First-principles data

formula; case; method; remark; ε_vert(0→-1) − E_VBM(a-Al2O3) [eV]; E_rel (q: 0 → -1, after the vertical transition) [eV]; ε_vert(-1→0) − E_VBM(a-Al2O3) [eV]; E_rel (q: -1 → 0, after the vertical transition) [eV]; configuration-coordinate difference ΔQ between the 0 and -1 charge states [amu^½ Å]
H_i point defect near the interface of a-Al2O3 on a-SiO2; 2.5 Å from interface 2 in a-Al2O3, bonded to 1 O for q = +1 and to 2 Al for q = -1; HSE06; "one site in one model; a metastable level; this method missed its lab check; includes rebonding"; 5.89; 3.81; -0.10; 2.19; 9.6